First-principles data

r²SCAN gives an O atom (bonded to 3 Ga; 3.17 Å from the defect) at an O vacancy (charge 0; the missing O was bonded to 2 Ga and 1 Zn; nearest metals Ga at 1.5 Å, Ga at 1.7 Å, Zn at 2.6 Å, Zn at 3.2 Å and Ga at 3.6 Å) in a-Ga-Zn-O (cation ratio Ga:Zn = 2:1) (remark: not checked against measurements; a learned potential made the glass; with the core hole its sign may differ) an initial-state O 1s binding-energy shift (relative to its element's mean in the defect-free film) of -0.28 eV and an initial-state O 1s binding-energy shift (relative to the same atom without the defect) of -0.15 eV.
r²SCAN gives an O atom (bonded to 2 In and 1 Ga; 3.51 Å from the defect) at interstitial H (charge -1; as H on metal; nearest metals In at 1.8 Å, In at 2.2 Å, In at 2.5 Å, Ga at 3.0 Å and Ga at 3.2 Å) in a-In-Ga-O (cation ratio In:Ga = 1:1) (remark: not checked against measurements; a learned potential made the glass; usually not the lowest form at this charge; without the cell's charged background, about 0.2 eV higher per unit of positive charge; with the core hole its sign may differ) an initial-state O 1s binding-energy shift (relative to its element's mean in the defect-free film) of -0.45 eV and an initial-state O 1s binding-energy shift (relative to the same atom without the defect) of -0.04 eV.
r²SCAN predicts that an O atom (bonded to 2 In and 2 Zn; 3.77 Å from the defect) at an O vacancy with one H 4.0 Å away (charge -1; as H on metal; the missing O was bonded to 2 Ga and 2 Zn; the metals nearest to the vacant site are Ga at 1.3 Å, Zn at 1.8 Å, Zn at 2.0 Å, Zn at 3.1 Å and Ga at 3.6 Å) in a-InGaZnO (In:Ga:Zn = 1:3:6) (remark: not checked against measurements; a learned potential made the glass; metals trap two of the electrons, and in HSE06 such forms are almost never as stable as charge +1; includes a lasting rearrangement of the glass; without the cell's charged background, about 0.2 eV higher per unit of positive charge; with the core hole its sign may differ) has an initial-state O 1s binding-energy shift (relative to its element's mean in the defect-free film) of -0.27 eV and an initial-state O 1s binding-energy shift (relative to the same atom without the defect) of -0.04 eV.
r²SCAN predicts that an O atom (bonded to 3 Ga; 3.16 Å from the defect) at an O vacancy holding two H (charge +2; as one H on metal and a hydroxyl; the missing O was bonded to 1 In, 1 Ga and 1 Zn; nearest metals Ga at 2.0 Å, In at 2.2 Å, Zn at 2.2 Å, Ga at 3.2 Å and Ga at 3.8 Å) in a-InGaZnO (In:Ga:Zn = 1:4:1) (remark: not checked against measurements; a learned potential made the glass; without the cell's charged background, about 0.2 eV higher per unit of positive charge; with the core hole its sign may differ) has an initial-state O 1s binding-energy shift (relative to its element's mean in the defect-free film) of 0.07 eV and an initial-state O 1s binding-energy shift (relative to the same atom without the defect) of 0.08 eV.
r²SCAN gives an O atom (bonded to 3 In and 1 Zn; 2.69 Å from the defect) at interstitial H (charge +1; as a hydroxyl; nearest metals Ga at 2.3 Å, In at 2.5 Å, Zn at 2.5 Å, In at 2.8 Å and In at 3.4 Å) in non-crystalline InGaZnO4 (remark: not checked against measurements; a learned potential made the glass; includes a lasting rearrangement of the glass; without the cell's charged background, about 0.2 eV higher per unit of positive charge; with the core hole its sign may differ) an initial-state O 1s binding-energy shift (relative to its element's mean in the defect-free film) of -0.24 eV and an initial-state O 1s binding-energy shift (relative to the same atom without the defect) of -0.16 eV.
r²SCAN predicts that an O atom (bonded to 1 In, 1 Ga and 1 Zn; 2.73 Å from the defect) at an O vacancy (charge 0; the missing O was bonded to 3 In and 1 Ga; nearest metals In at 1.9 Å, In at 2.1 Å, In at 2.3 Å, Ga at 2.9 Å and Zn at 3.3 Å) in a-InGaZnO (In:Ga:Zn = 3:1:2) (remark: not checked against measurements; a learned potential made the glass; with the core hole its sign may differ) has an initial-state O 1s binding-energy shift (relative to its element's mean in the defect-free film) of -0.02 eV and an initial-state O 1s binding-energy shift (relative to the same atom without the defect) of 0.26 eV.
r²SCAN predicts that an O atom (bonded to 3 In; 3.65 Å from the defect) at interstitial H (charge -1; as a hydroxyl; nearest metals Zn at 2.6 Å, Ga at 2.7 Å, In at 2.7 Å, In at 2.7 Å and Zn at 3.1 Å) in a-InGaZnO (In:Ga:Zn = 2:1:1) (remark: not checked against measurements; a learned potential made the glass; it may ionize in a larger cell; metals trap two of the electrons, and in HSE06 such forms are almost never as stable as charge +1; without the cell's charged background, about 0.2 eV higher per unit of positive charge; with the core hole its sign may differ) has an initial-state O 1s binding-energy shift (relative to its element's mean in the defect-free film) of -0.11 eV and an initial-state O 1s binding-energy shift (relative to the same atom without the defect) of -0.02 eV.
r²SCAN gives an O atom (bonded to 2 Ga and 1 Zn; 3.76 Å from the defect) at an O vacancy with one H 3.9 Å away (charge -1; as H on metal; the missing O was bonded to 2 Ga and 1 Zn; the metals nearest to the vacant site are Ga at 1.3 Å, Ga at 2.1 Å, In at 2.1 Å, Ga at 3.3 Å and Ga at 3.4 Å) in a-InGaZnO (In:Ga:Zn = 1:2:1) (remark: not checked against measurements; a learned potential made the glass; metals trap two of the electrons, and in HSE06 such forms are almost never as stable as charge +1; without the cell's charged background, about 0.2 eV higher per unit of positive charge; with the core hole its sign may differ) an initial-state O 1s binding-energy shift (relative to its element's mean in the defect-free film) of -0.82 eV and an initial-state O 1s binding-energy shift (relative to the same atom without the defect) of -0.09 eV.
r²SCAN predicts that an O atom (bonded to 1 In and 3 Zn; 3.64 Å from the defect) at an O vacancy (charge 0; the missing O was bonded to 1 In and 3 Zn; nearest metals Zn at 1.5 Å, Zn at 2.0 Å, Zn at 2.4 Å, In at 2.5 Å and Zn at 3.1 Å) in a-In-Zn-O (cation ratio In:Zn = 1:5) (remark: not checked against measurements; a learned potential made the glass; with the core hole its sign may differ) has an initial-state O 1s binding-energy shift (relative to its element's mean in the defect-free film) of -0.01 eV and an initial-state O 1s binding-energy shift (relative to the same atom without the defect) of 0.11 eV.
r²SCAN predicts that an O atom (bonded to 1 In and 3 Zn; 3.24 Å from the defect) at interstitial H (charge -1; as H on metal; nearest metals Zn at 1.8 Å, In at 1.9 Å, In at 2.3 Å, Zn at 2.8 Å and Zn at 3.2 Å) in a-In-Zn-O (cation ratio In:Zn = 1:2) (remark: not checked against measurements; a learned potential made the glass; usually not the lowest form at this charge; includes a lasting rearrangement of the glass; without the cell's charged background, about 0.2 eV higher per unit of positive charge; with the core hole its sign may differ) has an initial-state O 1s binding-energy shift (relative to its element's mean in the defect-free film) of 0.11 eV and an initial-state O 1s binding-energy shift (relative to the same atom without the defect) of -0.09 eV.
r²SCAN gives an O atom (bonded to 4 In; 2.35 Å from the defect) at an O vacancy (charge 0; the missing O was bonded to 4 In; nearest metals In at 2.0 Å, In at 2.0 Å, In at 2.5 Å, In at 2.6 Å and In at 3.3 Å) in a-In-Zn-O (cation ratio In:Zn = 2:1) (remark: not checked against measurements; a learned potential made the glass; it may ionize in a larger cell; includes a lasting rearrangement of the glass; with the core hole its sign may differ) an initial-state O 1s binding-energy shift (relative to its element's mean in the defect-free film) of 0.58 eV and an initial-state O 1s binding-energy shift (relative to the same atom without the defect) of 0.60 eV.
r²SCAN gives an O atom (bonded to 1 In and 3 Zn; 3.13 Å from the defect) at an O vacancy holding one H (charge -1; as H on metal; the missing O was bonded to 1 In and 3 Zn; nearest metals Zn at 1.5 Å, Zn at 1.9 Å, In at 2.2 Å, Zn at 2.7 Å and Zn at 2.9 Å) in a-In-Zn-O (cation ratio In:Zn = 1:3) (remark: not checked against measurements; a learned potential made the glass; it may ionize in a larger cell; metals trap two of the electrons, and in HSE06 such forms are almost never as stable as charge +1; without the cell's charged background, about 0.2 eV higher per unit of positive charge; with the core hole its sign may differ) an initial-state O 1s binding-energy shift (relative to its element's mean in the defect-free film) of -0.18 eV and an initial-state O 1s binding-energy shift (relative to the same atom without the defect) of 0.03 eV.
r²SCAN gives an O atom (bonded to 3 Ga; 2.50 Å from the defect) at interstitial H (charge -1; as H on metal; nearest metals Zn at 1.6 Å, Ga at 2.1 Å, Ga at 2.4 Å, Zn at 3.0 Å and Zn at 3.1 Å) in amorphous Ga-Zn oxide (Ga:Zn = 1:1) (remark: not checked against measurements; a learned potential made the glass; usually not the lowest form at this charge; without the cell's charged background, about 0.2 eV higher per unit of positive charge; with the core hole its sign may differ) an initial-state O 1s binding-energy shift (relative to its element's mean in the defect-free film) of 0.28 eV and an initial-state O 1s binding-energy shift (relative to the same atom without the defect) of -0.22 eV.
r²SCAN predicts that an O atom (bonded to 1 In, 2 Ga and 1 Zn; 3.44 Å from the defect) at interstitial H (charge +1; as a hydroxyl; nearest metals Zn at 2.4 Å, Ga at 2.4 Å, Zn at 2.6 Å, In at 2.7 Å and Ga at 2.8 Å) in a-InGaZnO (In:Ga:Zn = 1:1:4) (remark: not checked against measurements; a learned potential made the glass; includes a lasting rearrangement of the glass; without the cell's charged background, about 0.2 eV higher per unit of positive charge; with the core hole its sign may differ) has an initial-state O 1s binding-energy shift (relative to its element's mean in the defect-free film) of -0.09 eV and an initial-state O 1s binding-energy shift (relative to the same atom without the defect) of 0.04 eV.
r²SCAN predicts that an O atom (bonded to 3 In and 2 Zn; 3.30 Å from the defect) at an O vacancy holding two H (charge +2; as one H on metal and a hydroxyl; the missing O was bonded to 3 In; nearest metals In at 1.9 Å, In at 2.3 Å, In at 2.7 Å, Zn at 3.3 Å and Zn at 3.4 Å) in amorphous In-Zn oxide (In:Zn = 1:1) (remark: not checked against measurements; a learned potential made the glass; includes a lasting rearrangement of the glass; without the cell's charged background, about 0.2 eV higher per unit of positive charge; with the core hole its sign may differ) has an initial-state O 1s binding-energy shift (relative to its element's mean in the defect-free film) of -0.05 eV and an initial-state O 1s binding-energy shift (relative to the same atom without the defect) of 0.10 eV.
r²SCAN gives an O atom (bonded to 3 In; 3.74 Å from the defect) at interstitial H (charge -1; as a hydroxyl; nearest metals In at 2.6 Å, In at 2.8 Å, In at 2.8 Å, In at 2.8 Å and In at 2.8 Å) in a-In-Zn-O (cation ratio In:Zn = 5:1) (remark: not checked against measurements; a learned potential made the glass; it may ionize in a larger cell; metals trap two of the electrons, and in HSE06 such forms are almost never as stable as charge +1; includes a lasting rearrangement of the glass; without the cell's charged background, about 0.2 eV higher per unit of positive charge; with the core hole its sign may differ) an initial-state O 1s binding-energy shift (relative to its element's mean in the defect-free film) of -0.62 eV and an initial-state O 1s binding-energy shift (relative to the same atom without the defect) of -0.04 eV.
r²SCAN predicts that an O atom (bonded to 2 In and 2 Zn; 2.81 Å from the defect) at an O vacancy holding one H (charge +1; as H on metal; the missing O was bonded to 1 In, 1 Ga and 1 Zn; nearest metals Zn at 1.9 Å, In at 2.2 Å, In at 3.0 Å, Zn at 3.1 Å and Zn at 3.1 Å) in a-InGaZnO (In:Ga:Zn = 2:1:3) (remark: not checked against measurements; a learned potential made the glass; includes a lasting rearrangement of the glass; without the cell's charged background, about 0.2 eV higher per unit of positive charge; with the core hole its sign may differ) has an initial-state O 1s binding-energy shift (relative to its element's mean in the defect-free film) of 0.07 eV and an initial-state O 1s binding-energy shift (relative to the same atom without the defect) of -0.09 eV.
r²SCAN gives an O atom (bonded to 1 In and 3 Ga; 3.78 Å from the defect) at interstitial H (charge +1; as a hydroxyl; nearest metals Ga at 2.3 Å, In at 2.4 Å, Ga at 2.5 Å, In at 2.7 Å and Ga at 2.8 Å) in a-In-Ga-O (cation ratio In:Ga = 1:5) (remark: not checked against measurements; a learned potential made the glass; without the cell's charged background, about 0.2 eV higher per unit of positive charge; with the core hole its sign may differ) an initial-state O 1s binding-energy shift (relative to its element's mean in the defect-free film) of 1.13 eV and an initial-state O 1s binding-energy shift (relative to the same atom without the defect) of 0.03 eV.
r²SCAN predicts that an O atom (bonded to 4 Zn; 2.61 Å from the defect) at interstitial H (charge -1; as H on metal; nearest metals Zn at 1.6 Å, Zn at 2.0 Å, Zn at 2.7 Å, Zn at 2.9 Å and Zn at 3.0 Å) in a-Ga-Zn-O (cation ratio Ga:Zn = 1:2) (remark: not checked against measurements; a learned potential made the glass; usually not the lowest form at this charge; includes a lasting rearrangement of the glass; without the cell's charged background, about 0.2 eV higher per unit of positive charge; with the core hole its sign may differ) has an initial-state O 1s binding-energy shift (relative to its element's mean in the defect-free film) of -0.21 eV and an initial-state O 1s binding-energy shift (relative to the same atom without the defect) of 0.10 eV.
r²SCAN predicts that an O atom (bonded to 3 In and 1 Zn; 3.64 Å from the defect) at an O vacancy with one H 2.8 Å away (charge -1; as H on metal; the missing O was bonded to 4 In; the metals nearest to the vacant site are In at 1.7 Å, In at 2.0 Å, In at 2.2 Å, In at 2.4 Å and Ga at 3.4 Å) in a-InGaZnO (In:Ga:Zn = 3:2:1) (remark: not checked against measurements; a learned potential made the glass; it may ionize in a larger cell; metals trap two of the electrons, and in HSE06 such forms are almost never as stable as charge +1; without the cell's charged background, about 0.2 eV higher per unit of positive charge; with the core hole its sign may differ) has an initial-state O 1s binding-energy shift (relative to its element's mean in the defect-free film) of -0.42 eV and an initial-state O 1s binding-energy shift (relative to the same atom without the defect) of -0.17 eV.
r²SCAN predicts that an O atom (bonded to 1 In and 2 Ga; 3.87 Å from the defect) at interstitial H (charge -1; as H on metal; nearest metals In at 1.9 Å, In at 1.9 Å, In at 2.8 Å, Ga at 3.0 Å and Ga at 3.1 Å) in a-InGaZnO (In:Ga:Zn = 2:3:1) (remark: not checked against measurements; a learned potential made the glass; usually not the lowest form at this charge; includes a lasting rearrangement of the glass; without the cell's charged background, about 0.2 eV higher per unit of positive charge; with the core hole its sign may differ) has an initial-state O 1s binding-energy shift (relative to its element's mean in the defect-free film) of 0.40 eV and an initial-state O 1s binding-energy shift (relative to the same atom without the defect) of 0.03 eV.
r²SCAN gives an O atom (of a hydroxyl; neighbours Ga at 1.87 Å (which has 5 O), Ga at 2.03 Å (4 O); H at 0.970 Å; 0.97 Å from the defect) at interstitial H (charge -1; as a hydroxyl; nearest metals Ga at 2.4 Å, Ga at 2.6 Å, Ga at 2.7 Å, Zn at 3.0 Å and Ga at 3.2 Å) in a-Ga-Zn-O (cation ratio Ga:Zn = 5:1) (remark: not checked against measurements; a learned potential made the glass; metals trap two of the electrons; without the cell's charged background, about 0.2 eV higher per unit of positive charge; with the core hole its sign may differ) an initial-state O 1s binding-energy shift (relative to its element's mean in the defect-free film) of -0.10 eV and an initial-state O 1s binding-energy shift (relative to the same atom without the defect) of -0.23 eV.
r²SCAN predicts that an O atom (bonded to 3 In and 1 Ga; 3.28 Å from the defect) at interstitial H (charge -1; as a hydroxyl; nearest metals In at 2.1 Å, In at 2.4 Å, In at 2.4 Å, In at 2.7 Å and In at 2.8 Å) in a-In-Ga-O (cation ratio In:Ga = 2:1) (remark: not checked against measurements; a learned potential made the glass; the structure isn't a minimum in HSE06; it may ionize in a larger cell; metals trap two of the electrons, and in HSE06 such forms are almost never as stable as charge +1; without the cell's charged background, about 0.2 eV higher per unit of positive charge; with the core hole its sign may differ) has an initial-state O 1s binding-energy shift (relative to its element's mean in the defect-free film) of -0.39 eV and an initial-state O 1s binding-energy shift (relative to the same atom without the defect) of -0.10 eV.
r²SCAN gives an O atom (bonded to 1 In and 3 Ga; 3.75 Å from the defect) at an O vacancy holding one H (charge +1; as H on metal; the missing O was bonded to 1 In and 2 Ga; nearest metals Ga at 1.9 Å, In at 2.3 Å, Ga at 2.5 Å, Ga at 2.8 Å and Ga at 3.5 Å) in amorphous In-Ga oxide (In:Ga = 1:2) (remark: not checked against measurements; a learned potential made the glass; without the cell's charged background, about 0.2 eV higher per unit of positive charge; with the core hole its sign may differ) an initial-state O 1s binding-energy shift (relative to its element's mean in the defect-free film) of 0.24 eV and an initial-state O 1s binding-energy shift (relative to the same atom without the defect) of 0.12 eV.